DFT results

Q: What does GGA-PBE give for an isolated sheet of MoReSe$_{4}$?
A: The WF is 4.30 eV.

Q: What does HSE give for an isolated sheet of HfZrVSe$_{6}$ (remark: doubtful: this k-mesh is coarse for a metal)?
A: The WF is 6.07 eV.

Q: What does GGA-PBE give for a sheet of NbWTe4 (+2% biaxial strain in its plane)?
A: The WF is 4.95 eV.

Q: What does HSEsol give for a sheet of C (remark: doubtful)?
A: The WF is 4.35 eV.